Simulation summary

When a niobium substitutional on gallium in GaAl7N8 [Cm, No. 8] (atomically ordered alloy) is calculated with DD-RSH-CAM, the most positive stable charge state is 2 e and the lowest stable charge state q is -1 e. We ran r²SCAN + T-matrix on a calcium substitutional on silicon in β-Si3N4 (charge state -2) (remark: not checked against measurements; the defect's scattering is probably a little low; a charged defect's resonance can depend on the cell's size; this method makes the pure crystal's conductivity far too high) and found that its lowest resonant phonon-scattering frequency, sharp or broad, from the scattering phase shifts is 3.1 THz. When the etch step *RuO2 + *F → RuO2F(g) (the Ru is an adatom, and takes F from the terrace) on Ru(10-10) with its terrace covered by 1.1 F per nm² (cell area 0.92 nm²) is calculated with r²SCAN+rVV10 (remark: not checked against measurements; its electronic state is in doubt; r2SCAN+rVV10's magnetism here may be an artefact), the activation energy is 0.74 eV and the backward barrier from the adsorbed product state is 0.19 eV. We ran HSE06 (partly with r²SCAN force constants) + T-matrix and Boltzmann transport on C on O's site in wurtzite ZnO [P63mc] (charge +4, C relaxed off the site, like an interstitial beside a vacancy, no free-carrier scattering, 1e20 defects/cm³) (remark: the same calculation in r2SCAN missed its lab check on dopants that give free carriers; the defect's scattering is probably a little low; from a small supercell, whose images affect the defect strongly; rough, as an atom is too loosely held to be harmonic; the force constants are rough) and found that its mean defect-induced phonon scattering rate at 1.5 THz is 170 ns⁻¹, its mean defect-induced phonon scattering rate at 2 THz is 110 ns⁻¹, its mean defect-induced phonon scattering rate at 3 THz is 180 ns⁻¹ and its mean defect-induced phonon scattering rate at 4 THz is 170 ns⁻¹. We ran LDA + Kubo-Greenwood on PBEsol geometries on randomly distributed Zn_Ta substitutional defects in Ta [Im-3m, No. 229] (concentration of 3.0 per 100 host sites, no thermal vibrations, isotropic average) and found that its residual electrical resistivity is 15.4 micro-ohm cm and its ρ_res/c (c = defect concentration) is 5.1 μΩ cm per % of sites. We ran r2SCAN on an O atom (bonded to 2 In and 1 Ga; 3.08 Å from the defect) at an O vacancy with one H 3.6 Å away (charge -1; as H on metal; the missing O was bonded to 1 In and 2 Ga; the metals nearest to the vacant site are In at 1.5 Å, Ga at 1.7 Å, In at 2.5 Å, Ga at 3.0 Å and Ga at 3.3 Å) in indium gallium oxide (amorphous, 1 In per 2 Ga) (remark: not checked against measurements; a learned potential made the glass; metals trap two of the electrons, and in HSE06 such forms are almost never as stable as charge +1; without the cell's charged background, about 0.2 eV higher per unit of positive charge; with the core hole its sign may differ) and found that its O 1s binding energy shift without final-state effects, relative to the O average in the defect-free film is -0.56 eV and its initial-state chemical shift of the O 1s XPS binding energy from the same atom's defect-free value is -0.39 eV. When the gas-phase silylation reaction NiCl2 + SiH2Cl2 → Ni(SiHCl2)Cl + HCl is calculated with transition-state theory with Eckart tunneling on PW6B95-D3(BJ)//ωB97X-D3(BJ) (ωB97X-V for some structures) (remark: not checked against measurements; needs a change of spin, so may be far slower; another path, which needs no crossing of spins, may set the rate), the log10 of the high-pressure-limit rate constant (cm³ molecule⁻¹ s⁻¹) for the singlet pathway at 100 °C is -24.0, the log10 of the high-pressure-limit rate constant (cm³ molecule⁻¹ s⁻¹) for the singlet pathway at 200 °C is -21.8, the log10 of the high-pressure-limit rate constant (cm³ molecule⁻¹ s⁻¹) for the singlet pathway at 300 °C is -20.3 and the log10 of the high-pressure-limit rate constant (cm³ molecule⁻¹ s⁻¹) for the singlet pathway at 400 °C is -19.2. When interstitial H in amorphous In-Sn-Zn oxide (In:Sn:Zn = 4:1:1) (Fermi level at the conduction band minimum, against ½H2) is calculated with r2SCAN (remark: a learned potential made the glass; not checked against measurements), the standard deviation of the defect formation energy across sites (q = +1) is 0.25 eV and the std. dev. of ΔEf among defect sites (charge state -1, only hydride sites kept at -1) is 0.35 eV. We ran r²SCAN-D4//ωB97X-D3(BJ) on the product complex of the gas-phase ligand exchange Ru(Me-amd)2(CO)2 + AlCl3 → Ru(Me-amd)Cl(CO)2 + Al(Me-amd)Cl2 (singlet; Me-amd: N,N'-dimethylacetamidinate) (remark: not checked against measurements) and found that its 298 K enthalpy referenced to the isolated reactants is -188.0 kJ/mol. When a defect pair of a gallium-on-arsenic antisite and a silicon substitutional on arsenic in zinc-blende GaAs (lowest-energy configuration for each charge state) is calculated with HSE06 (remark: it may have changed its form), the change in defect formation energy at -2% biaxial strain in the (001) plane, most favorable orientation, charge state -1, Fermi level at the VBM is -192 meV. When the gas-phase insertion Ru(CH3)Cp(CO)2 + SiF2 → Ru(SiF2CH3)Cp(CO)2 is calculated with ωB97X-D3(BJ), the S(products) − S(reactants) at 298 K and 1 bar is -180.2 J/(mol K) and the reaction zero-point energy change ΔE_ZPE is 8.1 kJ/mol. When the protonolysis reaction NbHCl4(g) + H2(g) → NbH2Cl3(g) + HCl(g) is calculated with CCSD(T)//ωB97X-D3(BJ) (remark: the same calculation in ωB97M-V missed its lab check on activation energies; its basis overbinds saddles with such heavy atoms, so the barrier is probably too low), the singlet TS enthalpy relative to isolated reactants (T = 298 K) is 124.4 kJ/mol. We ran DD-PBE0 on HSE06 geometries on a defect pair of a tungsten substitutional on indium and a zinc-on-gallium antisite in InGaZnO4 [P2/m, No. 10] (Ga and Zn ordered in rows, charge 0, spin 1, on the In site with 6 O at a mean 2.19 Å, about Cs symmetry, nucleus: Zn with 4 O at 1.97 to 2.07 Å, part of the defect, 3.62 Å from the atom with the most spin) (remark: sensitive to the k-mesh) and found that its eQV_zz/h (⁶⁷Zn) is 8.33 MHz and its site spin magnetisation (Voronoi-cell integration) is 0.002 electrons. When the entrance-channel complex of the gas-phase RhCl3 + H2O → RhH(OH)Cl3 oxidative addition (2S+1 = 1) is calculated with ωB97X-D3(BJ), the O–H distance (bond broken in the reaction) is 0.97 Å, the Mayer bond order of the O–H bond broken in the reaction is 0.94, the Rh–O separation for the bond created by the reaction is 2.15 Å, the Mayer bond order of the new Rh–O bond made by the reaction is 0.38, the Rh–H separation for the bond created by the reaction is 2.56 Å and the Mayer bond order of the new Rh–H bond made by the reaction is 0.00. We ran r2SCAN on the zinc interstitial in Ti2CN [I41/amd, No. 141] (atomically ordered alloy) (remark: not checked against measurements) and found that its E_sol(Zn) vs. bulk Zn is 8.02 eV. When monoclinic HfO2 (P21/c) alloyed with Sc and P at 6.25% and 6.25% of the metal sites, respectively (relaxed lattice parameters and positions (zero stress), one Hf28Sc2P2O64 SQS, no configurational averaging) is calculated with LDA (remark: not checked against measurements), the short lattice constant of the pseudocubic cell is 5.079 Å, the intermediate-length cell edge in the pseudocubic setting is 5.103 Å and the longest pseudocubic lattice parameter is 5.270 Å.